Simulation summary

a Ga dangling bond (backed by three N) with added F near the interface of SiO2 on the polar faces of GaN (0.6 Å inside GaN from interface 1, SiO<sub>2</sub>/GaN on the (0001) Ga face) was studied in r2SCAN (remark: one site in one model; the site was built around H, so may be tight; a lower structure may be missing; not checked against measurements), where its binding energy (positive if bound) relative to interstitial F 4.9 Å into the GaN (Fermi level at mid-gap of GaN) equals 3.59 eV and its binding energy (positive if bound) relative to interstitial F 4.9 Å into the GaN (Fermi level at the CBM of GaN) equals 3.46 eV.